DFT results

When IrRhPt10 (I4/mmm) is calculated with WC (remark: doubtful: it includes the strain energy of another functional's geometry), the energy of mixing from RhPt5 and IrPt5 in the P4/mmm structure is -2.712 meV/atom.